Calculated properties

We ran PBEsol+DMFT on rubidium gold rhodium fluoride (Rb2AuRhF6) (No. 225) (lattice parameters set to Rb2AgRhF6 values) and found that its largest persistent d-electron local moment in the paramagnet is 0.000 μB and its largest instantaneous d-electron local moment is 0.830 μB.